Calculated properties

Crystal, Symmetry, Theory, Remark, Mixing energy relative to HfPt2 and TaPt2 in the I4/mmm structure [meV atom⁻¹]
Hf3TaPt8, Immm, PBEsol, doubtful: the cell and its end members may not have kept one structure, -10.40